Calculated properties

compound & space group & case & functional & magnetic moment on the Pt atom [μB] & relaxation volume [Å^3] & shortest platinum-tantalum distance [angstrom] & shortest platinum-aluminum distance [angstrom] \\
\hline
Ta$_{2}$AlC & P6$_{3}$/mmc & Pt$_{C}$ & DFT-r2SCAN & 0 & 24.8 & 2.34 & 3.04 \\